Calculated properties

formula	space group	method	remark	energy of mixing from Zn2SeTe and Mg2SeTe in the I-42d structure [meV/atom]
ZnMg3Se2Te2	C2	PBEsol+D3(BJ)	doubtful: it includes the strain energy of another functional's geometry	8.316